rev-vdW-DF2 run on Ge(100)-(2×1) with 0.5 ML OH and 0.5 ML H (one of each on every dimer, OH all on one side of the row), band of the rock of CH3 bonded to N (mixed with the antisymmetric N-C stretch of CH3 bonded to N; the 3rd highest in wavenumber of 3 such; 6 modes per cell) at the reacting site after the step O-H* + Hf(NMe2)4 → O-Hf(NMe2)3* + HNMe2, cell covering 1.3 square nanometres (remark: the product may have lower forms) finished: intensity-weighted band center in the harmonic approximation = 1048 cm-1
r2SCAN run on HfSiO4 (I41/amd), Si on Hf's site next to Si on Hf's site, charge +2, C1 symmetry, local vibrational mode: the 2nd highest of 4 found about its light atoms, in a phonon gap (remark: its lab check passed, but had no case like this; further local modes may be missing) finished: harmonic vibrational wavenumber = 748 cm-1, harmonic vibrational wavenumber with ³⁰Si substituted for ²⁸Si at both Si atoms of the defect = 743 cm-1
rev-vdW-DF2 run on hydroxylated α-quartz SiO2(10-10) with 7.6 vicinal Si–OH per nm², band of the Si-O stretch of OH bonded to Si (mixed with the motion of the slab's own bonds; the 3rd highest in wavenumber of 3 such; one mode per cell) at the reacting site after the step O-H* + HfCl4 → O-HfCl3* + HCl, cell covering 1.3 square nanometres (remark: such values missed their lab check in r2SCAN+rVV10; the product may have lower forms) finished: ω_harm = 841 cm-1
RPBE at r2SCAN's lattice run on cuprous oxide (Pn-3m), H_i-V_Cu pair, charge 0, C3v symmetry, local vibrational mode: the highest of 5, mainly a stretch of O-H (remark: may depend on the cell's size and k-points) finished: harmonic vibrational wavenumber = 1500 cm-1
rev-vdW-DF2 run on amorphous InGaZnO4 with 6.9 OH/nm², band of the O-H stretch of weakly hydrogen-bonded OH bonded to two Zn (one mode per cell) at the reacting site after the step O-H* + MoO2Cl2 → O-MoO2Cl* + HCl, cell covering 1.2 square nanometres (remark: such values missed their lab check in r2SCAN+rVV10; one small patch, and a learned potential made the glass; the product may have lower forms) finished: ω_harm = 3567 cm-1
PBEsol at r2SCAN's lattice run on cubic yttrium oxide, point defect O_i, charge +2, C1 symmetry, local vibrational mode: the highest of 2 (remark: its lab check passed, but had no case like this) finished: harmonic vibrational wavenumber = 853 cm-1
PBEsol run on (NH2 + H)/AlN(10-10) at full coverage (one NH2 atop each surface Al, one H atop each surface N), band of the N-H stretch of NH bonded to three Al (one mode per cell) at the reacting site after the step N-H* + N-Hf(NH2)3* → (N)2Hf(NH2)2* + NH3 (earlier: HfCl4 binds at N-H and loses Cl as HCl, then NH3 replaces the grafted group's Cl with NH2, releasing HCl (three times)), cell covering 0.9 square nanometres (remark: the product may have lower forms) finished: ω_harm = 3269 cm-1
rev-vdW-DF2 run on bare Rh(111), band of the antisymmetric deformation of CH3 bonded to three Rh (2 modes per cell) at the reacting site after the step InMe3 → InMe2* + Me*, 1.0 nm² cell (remark: such values missed their lab check in r2SCAN+rVV10; the product may have lower forms) finished: intensity-weighted band center in the harmonic approximation = 1266 cm-1